| formula | space group | system | method | remark | result |
|---|---|---|---|---|---|
| SiGe | P3m1 | at 4.5 GPa | r2SCAN | - | V/N 20.3 Å³ per atom |
| CrGeF6 | R-3 | - | r2SCAN | - | Hill-averaged shear modulus GH 23.07 GPa; Young's modulus E in the Hill approximation 53.82 GPa; largest local magnetic moment (spin contribution) 3.354 μB; isotropic Poisson ratio (VRH) 0.167; aggregate compressional wave velocity VP 3.823 km s⁻¹; polycrystalline transverse sound velocity 2.418 km s⁻¹ |
| La4SnS3 | I4/mmm | - | HSE06 | - | calculated bandgap 0.00 eV |
| RbAsCl3F | P1 | biaxial ε∥ = -4.5%, (001) plane | HSE06 | - | calculated bandgap 4.68 eV |
| RbGaGeCl6 | P312 | - | PBEsol+D3(BJ) | - | calculated bandgap 2.83 eV |
| LaScIn2O6 | R-3 | uniaxial [11-20] strain of -0.8% | PBEsol | - | V/N 14.9 Å³ per atom |
| Li4SrBi2 | R-3m | - | LDA | - | V/N 22.9 Å³ per atom |
| AcHgO6I | P312 | biaxial ε∥ = -1.5%, (0001) plane | r2SCAN | without LO-TO splitting | ω_max(Γ) 717 cm^-1 |